Calculated properties

a mean-field microkinetic model on r2SCAN+rVV10//rev-vdW-DF2 (worse than guessing on published processes) predicts that thermal ALD of NiAl on Al-terminated NiAl(100) from Ni(Me-amd)2, then Al(N(CH3)2)3, then H2 (doses: 10 Pa for 2 s then 100 Pa for 10 s then 100 Pa for 10 s, with 5 s purges, Me-amd: N,N'-dimethylacetamidinate) (remark: this model missed its lab check; growth from the precursor alone may be false; the precursor already loosens a ligand as it lands; the model has no sink for the precursor's carbon, so any that stays limits growth; saturation is unsure, as dense layers rebuild the surface; unlimited, CVD-like growth from an endless supply of gas, off the film's composition, with solid C favoured; not yet steady) has a net Al deposition per ALD cycle at 200 °C of 0.00 atoms/nm² and a net Ni deposition per ALD cycle at 200 °C of 140 atoms/nm².
a mean-field microkinetic model on r2SCAN+rVV10//rev-vdW-DF2 (worse than guessing on published processes) gives thermal ALD of CuAl on Al/Cu-terminated η2-CuAl(001) (axes b < c < a) from [Cu(Me-amd)]2, then Al(CH3CH(CH2)CH3)3 (doses: 10 Pa for 2 s then 100 Pa for 10 s, with 5 s purges, Me-amd: N,N'-dimethylacetamidinate) (remark: this model missed its lab check; growth from the precursor alone may be false; the precursor already loosens a ligand as it lands; the model has no sink for the precursor's carbon, so any that stays limits growth; unlimited, CVD-like growth from an endless supply of gas, off the film's composition, with solid C favoured; the amount may depend on the film's assumed reach; the co-reactant alone keeps depositing its own metal) a net Al deposition per ALD cycle at 400 °C of 5.2e+06 atoms/nm² and a net Cu deposition per ALD cycle at 400 °C of 76 atoms/nm².